DFT results

| Formula | Space group | Theory | Result |
|---|---|---|---|
| Sr₂Ag₃Zn₅ | P-4m2, no. 115 | r2SCAN | colour CIELAB (L*) 91; colour CIELAB (a*) -1; colour CIELAB (b*) 5; colour CIELAB (C*) 5 |
| ScAgAuZn | F-43m, no. 216 | r2SCAN | energy of formation -0.45 eV/atom |
| TaRhP | Pnma, no. 62 | r2SCAN | permittivity at 633 nm (ε1) 11; permittivity at 633 nm (ε2) 23 |
| MnIn₂GeO₆ | R3, no. 146 | r2SCAN+U | electron density of states mass 0.25 m_e; effective density of conduction states at 300 K 3.1e+18 per cm³; distance to the next conduction band of its spin 3.19 eV; hole mass 5.3 m_e; hole density of states mass 6.7 m_e; effective density of valence states at 300 K 4.4e+20 per cm³ |